HSE06 gives the (Al_Si + Mg_Si) complex in β-trisilicon tetranitride (remark: the host may rearrange around Al_Si–Mg_Si(+1)) a binding energy of the complex (positive = bound) for Al_Si^{0} + Mg_Si^{0} + h⁺ ⇌ (Al_Si–Mg_Si)^{1+} of 0.49 eV. r²SCAN predicts that MnNb4S8 (P63/mmc, no. 194) has a NN Nb–S separation of 2.45 Å and a NN Mn–S separation of 2.51 Å. r²SCAN predicts that spinel germanium(IV) nitride has a NN Ge–N separation of 1.89 Å. r²SCAN gives YPtP (P-6m2, no. 187) a NN Pt–P separation of 2.37 Å and a NN Y–P separation of 3.07 Å. DD-RSH-CAM gives Cd vacancy in CdGa4P4S (R3m) a (1-/2-) charge transition level above the VBM of 0.97 eV and a (1-/2-) charge transition level below the CBM of 1.54 eV. r2SCAN with HSE06 band edges predicts that V vacancy in CaBi6V4O20 (P-1) (site 2i at 0.06 0.27 0.76, in the growth that favours it most) has a formation energy E_f of the defect with charge -5 for a Fermi level at the top of the valence band of 13.42 eV. r²SCAN gives a (10-11)-oriented Sr2LaMg9 surface (R-3m, no. 166) (outermost layer half a layer of La, subsurface Mg) an E_surf of 0.73 J m⁻². HSE06 predicts that a (010)-oriented AgSbSO2F6 surface (P21/c, no. 14) (outermost layer O (out of SO), subsurface F, O, S (out of SO), 2 F, Ag (out of AgSb), Sb (out of AgSb), 2 F, O (out of SO), F, F, F, O, S (out of SO) and 2 F, from the bulk band edges) has an ionisation energy of 9.52 eV. r2SCAN+rVV10 gives Sr2RhSi (R3m) a single-layer thickness (outermost atoms, center to center) of 3.98 Å, a single-layer strain on separation from the parent crystal of 2.1 %, a repeat distance per layer in the bulk of 8.31 Å and a shortest interlayer contact distance d_min of 4.69 Å. r2SCAN+rVV10 with HSE06 band edges predicts that interstitial Sn in BaSnS3 (Pnma) (remark: further charges may be stable) has a (4+/2+) charge transition level above the VBM of 0.41 eV, a (4+/2+) charge transition level below the CBM of 1.27 eV, a (2+/0) charge transition level above the VBM of 1.05 eV and a (2+/0) charge transition level below the CBM of 0.63 eV. r²SCAN predicts that ZrNiSb (Pnma, no. 62) has an average volume per atom of 17.8 A^3/atom. r2SCAN+rVV10 gives SbAsO3 (P21/c, no. 14) a calculated monolayer band gap of 4.49 eV, a calculated minimum direct band gap of the monolayer of 4.58 eV and a calculated monolayer band gap with spin-orbit coupling of 4.39 eV.